First-principles data

We ran PBEsol+DMFT on Pd3CuAgSb (Pm) and found that its largest lasting moment of a d shell in the paramagnet is 0.021 μB, its largest instantaneous moment of a d shell is 0.659 μB and its mass enhancement of the quasiparticles is 1.018. When the (100) surface of SrAgZnSi2 (I-4m2) (d_slab = 4.3 Å) is calculated with r²SCAN, the surface energy is 0.98 J/m2. When a neutral La vacancy in La2YO3 (P-3m1) (periodic cell with 24 atoms) is calculated with GGA-PBEsol, the density of states within about 0.4 eV of the Fermi level is 0.366 states/eV per atom. We ran optB88-vdW on Mo substituting for Nb in NbV2 (Fd-3m) (1 in 8) and found that its density of states within about 0.4 eV of the Fermi level is 1.214 states/eV per atom. When a neutral Ti vacancy (14-fold site) in Ti3Ru4Al (Pmmm) (pure-element reservoirs, 32-atom supercell) is calculated with BEEF-vdW (remark: doubtful: it includes the strain energy of another functional's geometry), the formation energy is 4.40 eV. We ran PET-MAD-S 1.6 (machine-learned potential) on S-site Se in 3R beta-CuCNS (on 1 of 8 sublattice sites) and found that its substitution energy is 0.57 eV. We ran MACE-MPA-0 (machine-learned potential) on a neutral H interstitial defect in TaW3S3Se5 (P3m1) (pure-element reservoirs, 36-atom supercell) (remark: doubtful: it includes the strain energy of another functional's geometry) and found that its formation energy is -0.52 eV. When the (010) surface of LaPbO2Cl (P2_1/m) (d_slab = 8.2 Å) is calculated with HSE, the surface energy is 0.51 J/m2.